DFT results

We ran r2SCAN meta-GGA on monoclinic La2NiGeO6 in C2/m (remark: not the ground state) and found that its length of lattice vector a is 9.496 Å, its lattice parameter b is 5.462 Å and its lattice parameter c is 5.546 Å.
We ran TM on Ga substituting for Al in L12 TiAl3 in Pm-3m (1 in 48) (remark: doubtful: it includes the strain energy of another functional's geometry) and found that its ΔE_sub is -0.10 eV.
We ran GGA-PBEsol on neutral antisite Mn on the Pt sublattice (site 3 of 3) in monoclinic MnPt5 in C2/m (36-site supercell) and found that its avg. 1NN radial relaxation around the defect (+ outward, − inward) is -0.027 Å and its max. displacement of host atoms is 0.077 Å.
When rhombohedral NiAgCu2 in R3m is calculated with r2SCAN meta-GGA (remark: doubtful), the magnetization M is 0.08 μB/atom.
We ran HSE06 hybrid DFT on the cubic CaMnF6 (001) surface in Fm-3m (film 4.0 angstroms in thickness) and found that its specific surface energy is 0.36 J m⁻².
When the (010) surface of Mg3In2Ga in Cmmm (20.4 Å film) is calculated with r2SCAN+SOC (remark: doubtful: it includes the strain energy of another functional's geometry), the specific surface energy is 0.68 J m⁻².
We ran r2SCAN meta-GGA on Y-site Sr (site 2 of 2) in hexagonal yttrium indate in P63cm (substitution level 1/6) and found that its total spin moment m_s of the cell is 1.002 μ_B and its maximum site-projected spin moment is 0.091 μ_B.
We ran WC on Al2PAs in I-42d (remark: doubtful) and found that its effective mass of electrons is 0.31 m0.
When a neutral W-on-Ta antisite in TaWGeSi3 in P4mm (24-atom cell) is calculated with r2SCAN meta-GGA, the electronic DOS in a window of about ±0.4 eV centered on the Fermi energy is 0.222 states/eV per atom.
We ran PET-OMat-S (machine-learned potential) on hexagonal Zr6AlAs2 in P-62m and found that its C44 is 63.11 GPa, its polycrystalline Poisson's ratio ν (Hill average) is 0.303, its longitudinal wave speed c_L in a polycrystal is 5.275 km s⁻¹, its transverse elastic wave velocity in the polycrystal is 2.806 km s⁻¹ and its θ_D^el is 341.4 K.
We ran GGA-PBEsol on the orthorhombic Al2BAs3 (010) surface in Imm2 (film 17.1 angstroms in thickness) and found that its calculated minimum direct energy gap is 0.681 eV.
We ran HISS on the (100) surface of LaYS3 in P21/m (15.6 Å film) and found that its calculated band-gap energy is 2.32 eV.
We ran HSE06 hybrid DFT on O-site As (2-fold site) in monoclinic InSeO3F in P21/m (substitution level 1/12) and found that its length of lattice vector a is 4.294 Å, its lattice parameter b is 6.833 Å, its lattice parameter c is 6.547 Å, its mean nearest-neighbor distance d_NN of the dopant site is 2.376 Å and its per-atom volume change ΔV/V_0 is 6.070 %.
We ran GGA-PBEsol on SnIn2GeP4 in Fmm2 and found that its electronic DOS in a window of about ±0.4 eV centered on the Fermi energy is 0.173 states/eV per atom.
When the trigonal Sc3Rh2 (0001) surface in P-3m1 (film 11.0 angstroms in thickness) is calculated with r2SCAN+rVV10 (remark: doubtful), the electronic DOS in a window of about ±0.2 eV centered on the Fermi energy is 0.789 states/eV per atom.
When cubic MgZrCo2 in Fm-3m is calculated with DFT-LDA, the electronic DOS in a window of about ±0.2 eV centered on the Fermi energy is 0.460 states/eV per atom and the average v_F is 3.301 10⁵ m/s.
When the tetragonal Ba2CuN2 (100) surface in I4/mmm (film 4.0 angstroms in thickness) is calculated with TASK, the electronic DOS in a window of about ±0.2 eV centered on the Fermi energy is 1.110 states/eV per atom.
When rhombohedral CdGaAsS in R3m is calculated with HSE06 hybrid DFT, the length of lattice vector a is 4.062 Å, the lattice parameter c is 20.22 Å, the density is 4.984 g/cc, the average nearest-neighbor distance is 2.424 Å and the separation of the closest pair of atoms is 2.335 Å.
When a neutral vacant Al site (site 2 of 7) in monoclinic Al7As2Sb5 in Cm (42-site supercell) is calculated with EV93 (remark: doubtful: the moment doesn't fit the electron count, so bands are partly filled on this k-mesh), the total spin moment m_s of the cell is 1.245 μ_B and the maximum site-projected spin moment is 0.173 μ_B.
We ran optB88-vdW on Ti-site In in orthorhombic TiSnS2Se2 in Imm2 (substitution level 1/6) and found that its electronic DOS in a window of about ±0.4 eV centered on the Fermi energy is 0.339 states/eV per atom.
When Au substituting for Ag in AgSnBi in F-43m (25% Au) is calculated with vdW-DF3-opt2 (remark: doubtful), the electronic DOS in a window of about ±0.4 eV centered on the Fermi energy is 0.358 states/eV per atom.
When tetragonal RhAgCu5Ta in P4/mmm is calculated with r2SCAN meta-GGA (remark: doubtful: the cells may differ in a second way, such as a distortion that only some of them made, so their differences needn't come from the stated change), the electronic DOS in a window of about ±0.4 eV centered on the Fermi energy is 0.651 states/eV per atom.
We ran GGA-PBEsol on the (11-20) surface of NaInSe2 in R-3m (6.0 Å film) and found that its CBM depth below vacuum is 3.75 eV.
We ran HSE06 hybrid DFT on a neutral vacant vanadium site in rhombohedral TiVO3 in R32 (40-site supercell) and found that its calculated largest spacing between adjacent energy levels near the Fermi level is 0.520 eV, its calculated energy gap between occupied and unoccupied states is 0.145 eV, its total spin moment m_s of the cell is 3 μ_B and its maximum site-projected spin moment is 1.970 μ_B.
We ran r2SCAN meta-GGA on neutral antisite Pt on the Ag sublattice (next to 3 Ag and 9 Pt) in trigonal Pt2Ag in P3 (36-site supercell) and found that its avg. 1NN radial relaxation around the defect (+ outward, − inward) is -0.013 Å and its max. displacement of host atoms is 0.024 Å.
When the monoclinic Mg2V3O8 (100) surface in C2/m (film 9.8 angstroms in thickness) is calculated with HSE06 hybrid DFT (remark: doubtful: the cell isn't fully relaxed), the magnetization M is 0.23 μB/atom.
When MgYSn2 in I4/mmm is calculated with MACE-MPA-0 (machine-learned potential), the ΔE_f is -0.42 eV/atom.
When Ti-site Ga in trigonal Ba3HfTi2O9 in P-3m1 (substitution level 1/6) is calculated with HSE06 hybrid DFT (remark: doubtful), the total spin moment m_s of the cell is 0.998 μ_B.
When the tetragonal Ru4FeGa5 (110) surface in P4/mmm (film 4.2 angstroms in thickness) is calculated with GGA-PBEsol, the electronic DOS in a window of about ±0.2 eV centered on the Fermi energy is 0.979 states/eV per atom and the maximum site-projected spin moment is 2.416 μ_B.
When the orthorhombic V3W2Mo3 (010) surface in Immm (film 4.4 angstroms in thickness) is calculated with HSE06 hybrid DFT, the calculated band-gap energy is 0.00 eV.
We ran r2SCAN meta-GGA on a neutral Cu self-interstitial in tetragonal Ba2CuAuO4 in P4/mmm (32-site supercell) (remark: doubtful) and found that its electronic DOS in a window of about ±0.4 eV centered on the Fermi energy is 0.368 states/eV per atom and its total spin moment m_s of the cell is 1.807 μ_B.
When monoclinic KBr2 in C2/m is calculated with GGA-PBEsol, the calculated minimum direct energy gap is 2.182 eV.